Calculated properties

r2SCAN+rVV10 predicts that BaZrO3 in the perovskite structure with 1 Ta and 1 N substituting for Zr and O, respectively, per 8 f.u. (most stable configuration found, fully relaxed, P4 symmetry, pseudocubic a ≤ b ≤ c) (remark: not checked against measurements; its symmetry isn't settled; includes local shifts around the defects) has a mean Zr polar displacement ⟨ua⟩ of 0.000 Å, a mean Zr polar displacement along the b axis of 0.000 Å, a mean polar off-centring of zirconium along the c axis of 0.014 Å and an ionic dipole moment per unit volume from formal charges of 4.0 μC/cm².

r2SCAN+rVV10 predicts that perovskite-type SrZrO3 with 1 Zn on the Zr sublattice and 1 vacancy on the O sublattice per 8 formula units (most stable configuration found, fully relaxed, P1 symmetry, pseudocubic a ≤ b ≤ c) (remark: not checked against measurements; includes local shifts around the defects) has a mean Zr polar displacement ⟨ua⟩ of 0.039 Å, a mean Zr polar displacement along the b axis of 0.013 Å, a mean polar off-centring of zirconium along the c axis of 0.005 Å and an ionic dipole moment per unit volume from formal charges of 4.8 μC/cm².